Calculated properties

At the optB88-vdW//r2SCAN+rVV10 level, the reaction Hf(MeCp)2Me(OMe) → Hf(MeCp)2(OMe)* + Me* (Hf(MeCp)2Me(OMe) = methoxo(methyl)bis(methylcyclopentadienyl)hafnium) at a full inhibitor layer of 3-hexyne (bound by hexyne → C6H9* + ½ H2; 2.7 per nm²) on pristine Cu(111) (surface cell area 1.48 nm²) (remark: not checked against measurements; an unconfirmed saddle; the inhibitors move aside, over an unknown barrier) shows a transition-state energy (relative to the separated reactants) of 1.80 eV, an activation barrier (from the adsorbed state) of 2.71 eV and a shift of the transition-state energy by the inhibitor (inhibited less uninhibited surface, each at its best site) of 2.21 eV.
At the r2SCAN+rVV10 level, the reaction Mo(CO)6 → Mo(CO)5* + CO at a full inhibitor layer of acetic acid (bound by AcOH + OH* → C2H3O2* + H2O; 3.4 per nm²), less one molecule per cell, on a-SiO2 with a surface OH coverage of 4.1 per nm² (surface cell area 1.45 nm²) (remark: not checked against measurements; one patch of a glass that a learned potential made; the slab has a lower form) shows a transition-state energy (relative to the separated reactants) of 0.75 eV, an activation barrier (from the adsorbed state) of 1.40 eV, a shift of the transition-state energy by the inhibitor (inhibited less uninhibited surface, each at its best site) of 0.38 eV, a reaction energy (from the separated reactants to the adsorbed products) of 0.44 eV and a reaction energy (from the separated reactants to the separated products) of 0.65 eV.
According to RPBE//r2SCAN+rVV10, the reaction O-H* + SiCl4 → O-SiCl3* + HCl (first ligand exchange) on hydroxylated anatase-phase TiO2 (001), terminal OH site density 4.7 per nm² (1.28 nm² supercell) (remark: r2SCAN+rVV10 missed its lab check on barriers; a lower path may exist; the saddle covers only part of the step) has a transition-state energy (relative to the separated reactants) of 1.30 eV and a reverse barrier (from the adsorbed products) of 1.29 eV.
According to r2SCAN+rVV10, the reaction MoOCl4 → MoOCl3* + Cl* at a full inhibitor layer of acetylacetone (enol) (bound by Hacac → C5H7O2* + ½ H2; 3.4 per nm²) on pristine TiN(100) (surface cell area 1.78 nm²) (remark: not checked against measurements; its electronic state is in doubt) has a transition-state energy (relative to the separated reactants) of -1.13 eV and a shift of the transition-state energy by the inhibitor (inhibited less uninhibited surface, each at its best site) of 4.32 eV.
At the optB88-vdW//r2SCAN+rVV10 level, the reaction N-H* + Hf(NMe2)4 → N-Hf(NMe2)3* + HNMe2 (Hf(NMe2)4 = tetrakis(dimethylamido)hafnium) at a full inhibitor layer of butanal (bound by butanal → C4H8O*; 0.9 per nm²) on NH2/NH-terminated amorphous Si3N4 (4.3 NH2/nm², 4.3 NH/nm²) (surface cell area 1.16 nm²) (remark: not checked against measurements; its edge-sharing tetrahedra may be unusually reactive; one patch of a glass that a learned potential made; the slab has a lower form) shows a transition-state energy (relative to the separated reactants) of -1.00 eV, an activation barrier (from the adsorbed state) of 0.28 eV, a shift of the transition-state energy by the inhibitor (inhibited less uninhibited surface, each at its best site) of -0.06 eV, a reaction energy (from the separated reactants to the adsorbed products) of -1.11 eV and a reaction energy (from the separated reactants to the separated products) of -1.08 eV.
At the optB88-vdW//r2SCAN+rVV10 level, the reaction HfCp2Cl2 → Hf(C5H5)2Cl* + Cl* (HfCp2Cl2 = dichlorobis(cyclopentadienyl)hafnium) on pristine Ru(0001) (surface cell area 1.01 nm²) (remark: r2SCAN+rVV10 missed its lab check on barriers; a higher saddle may lie on the way; other bonds change too) shows a transition-state energy (relative to the separated reactants) of -1.53 eV and a largest barrier from a minimum on the path itself of 0.04 eV.
At the rev-vdW-DF2//r2SCAN+rVV10 level, the reaction W(CO)6 → W(CO)5* + CO on amorphous Al2O3 with 7.2 OH per nm² (1.11 nm² cell) (remark: r2SCAN+rVV10 missed its lab check on barriers; one patch of a glass that a learned potential made; other bonds change too; the slab has a lower form) shows a transition-state energy (relative to the separated reactants) of 0.69 eV.
At the r2SCAN on r2SCAN+rVV10 geometries level, the reaction Si-Si + NH3 → Si-NH2 + H-Si of one molecule with one Si-Si bond in amorphous SiC:H dielectric whose H atomic fraction is 42% (represented by Si40C44H60) (breaking one 2.47 Å bond picked to give a low-energy transition state, where the target Si bonds to 3 C and 1 Si and the outgoing Si to 3 C and 1 Si, making angles of 101°, 110° and 119° with the bond being broken) (remark: barely checked against measurements; the glass is a bond-switching model; probably about 0.2 eV too low, to judge by coupled cluster on molecules) shows a transition-state energy (relative to the free gas and the empty glass) of 1.79 eV and an activation barrier (from the molecule's lowest state beside the bond) of 0.79 eV.
According to rev-vdW-DF2//r2SCAN+rVV10, the reaction [C4H10O3P]H* + MoO2Cl2 → [C4H10O3P]MoOCl2(OH)* at a full inhibitor layer of butylphosphonic acid (bound by BuPO3H2 + OH* → PC4H10O3* + H2O; 4.5 per nm²), less one molecule per cell, on hydroxylated monoclinic ZrO2(-111) with 4.5 bridging OH nm⁻² (surface cell area 1.33 nm²) (remark: not checked against measurements; an unconfirmed saddle; the reference layer relaxed to a lower form) has a transition-state energy (relative to the separated reactants) of 0.72 eV and an activation barrier (from the adsorbed state) of 1.24 eV.
According to rev-vdW-DF2//r2SCAN+rVV10, the reaction HfCl4 → HfCl3* + Cl* at a full inhibitor layer of ethanol (bound by EtOH → C2H5O* + ½ H2; 6.7 per nm²), less one molecule per cell, on pristine W(110) (surface cell area 1.48 nm²) (remark: not checked against measurements; from a constrained structure, not a true saddle; the inhibitors move aside, over an unknown barrier; the reference layer relaxed to a lower form; the top may be a constrained point on the way into the layer) has a transition-state energy (relative to the separated reactants) of 0.30 eV and a shift of the transition-state energy by the inhibitor (inhibited less uninhibited surface, each at its best site) of 2.92 eV.
At the rev-vdW-DF2 on r2SCAN+rVV10 geometries level, the reaction Si-C + HBr → Si-Br + H-C of one molecule with one Si-C bond in hydrogenated amorphous SiCN with 39 atomic percent hydrogen (simulated as Si36N22C28H54) (at one 1.87 Å bond picked for a low product, with the attacked Si bonded to 1 H, 1 N and 2 C, and the leaving C to 4 Si at angles of 104°, 108° and 129° to the bond) (remark: barely checked against measurements; the glass is a bond-switching model; probably about 0.2 eV too low, to judge by coupled cluster on molecules; the highest of 2 saddles) shows a transition-state energy (relative to the free gas and the empty glass) of 0.91 eV and an activation barrier (from the molecule's lowest state beside the bond) of 1.35 eV.
At the r2SCAN+rVV10 level, the reaction B-O + HCl → B-Cl + H-O of one molecule with one B-O bond in borophosphosilicate glass with three B and two P to 14 Si (modelled as Si28B6P4O75) (at one 1.37 Å bond picked for a low transition state, with the attacked B bonded to 3 O, and the leaving O to 1 B and 1 Si at an angle of 118° to the bond) (remark: barely checked against measurements; the glass is a bond-switching model; probably about 0.2 eV too low, to judge by coupled cluster on molecules; the attacked bond doesn't fully break) shows a transition-state energy (relative to the free gas and the empty glass) of 0.73 eV and an activation barrier (from the molecule's lowest state beside the bond) of 1.32 eV.